Q: What does r²SCAN give for CuS3ScSr (P21/m, no. 11)?
A: The quadrupole coupling size (Cu) is 6.41 MHz, the highest NQR line (Cu) is 3.40 MHz, the field gradient Vzz (Sc) is -1.19 ×10²¹ V/m², the field gradient's asymmetry (Sc) is 0.65, the quadrupole coupling size (Sc) is 6.35 MHz and the highest NQR line (Sc) is 1.30 MHz.

Q: What does r²SCAN give for MoNb4Ta2 (P-1, no. 2)?
A: The quadrupole coupling size (Mo) is 0.894 MHz and the highest NQR line (Mo) is 0.240 MHz.

Q: What does r2SCAN+rVV10 give for AlInLi2Te4 (I-4, no. 82)?
A: The quadrupole coupling size (Al) is 0.824 MHz, the highest NQR line (Al) is 0.247 MHz, the field gradient Vzz (Te) is -32.4 ×10²¹ V/m² and the field gradient's asymmetry (Te) is 0.82.

Q: What does r2SCAN+U+rVV10 give for CsI6MgTi (C2, no. 5)?
A: The quadrupole coupling size (Mg) is 0.387 MHz, the highest NQR line (Mg) is 0.105 MHz, the field gradient Vzz (Ti) is 8.28 ×10²¹ V/m², the field gradient's asymmetry (Ti) is 0.28, the quadrupole coupling size (Ti) is 49.5 MHz and the highest NQR line (Ti) is 10.5 MHz.

Task: estimate the r²SCAN result for Nb2Pt6Ru (C2/m, no. 12).
Answer: quadrupole coupling size (Ru) 59.1 MHz and highest NQR line (Ru) 17.4 MHz

Q: What does r2SCAN+rVV10 give for BiFSe2Sr (P4/nmm, no. 129)?
A: The quadrupole coupling size (Bi) is 479 MHz, the highest NQR line (Bi) is 79.9 MHz, the field gradient Vzz (F) is 0.168 ×10²¹ V/m² and the field gradient's asymmetry (F) is 0.00.

Q: What does r²SCAN give for CaGa9Sc2 (P4/mmm, no. 123)?
A: The quadrupole coupling size (Sc) is 3.64 MHz and the highest NQR line (Sc) is 0.779 MHz.

Task: estimate the r²SCAN result for HfPdAg (P4/nmm).
Answer: quadrupole coupling size (Pd) 111 MHz, highest NQR line (Pd) 33.4 MHz, field gradient Vzz (Ag) -5.00 ×10²¹ V/m² and field gradient's asymmetry (Ag) 0.00